Computed values

cubic MgZn3Se4 in P-43m, cadmium substitutional on zinc, ordered alloy by DD-RSH-CAM -> distance from the Cd atom to its nearest neighbour, Se (charge 0) 2.60 Å, displacement of the Cd atom from the lattice site (charge 0) 0.00 Å
tetragonal MgZnSe2 in P-4m2, cadmium substitutional on magnesium, ordered alloy by DD-RSH-CAM -> distance from the Cd atom to its nearest neighbour, Se (charge +2) 2.49 Å, displacement of the Cd atom from the lattice site (charge +2) 0.63 Å, distance from the Cd atom to its nearest neighbour, Se (charge 0) 2.60 Å, displacement of the Cd atom from the lattice site (charge 0) 0.01 Å